First-principles data

When the Rh interstitial in 4H-silicon carbide (4H polytype, charge 0, spin 1/2, about C1 symmetry, nucleus: C with 4 Si at 1.86 to 1.89 Å, 2.74 Å from the atom with the most spin) is calculated with r²SCAN on HSE06 geometries (remark: in a test radical the isotropic part was over 25% off the all-electron value), the isotropic ¹³C hyperfine coupling a is 17.8 MHz and the axial ¹³C hyperfine coupling b (A∥ = a + 2b) is 2.75 MHz.